{"compound": "MoSi2", "space_group": "No. 180", "system": "C40, [1-100](11-21) shear, all other σ_ij = 0", "method": "r²SCAN", "remark": "treated as a metal, though r2SCAN gives it a small gap", "d(Mo–Si) of the most stretched bond at shear strain γ = 17.5% [Å]": 2.976, "d(Mo–Si) of the most stretched bond at shear strain γ = 21% [Å]": 3.104, "d(Mo–Si) of the most stretched bond at shear strain γ = 22.8% [Å]": 3.180, "d(Mo–Si) of the most stretched bond at shear strain γ = 24.5% [Å]": 3.268}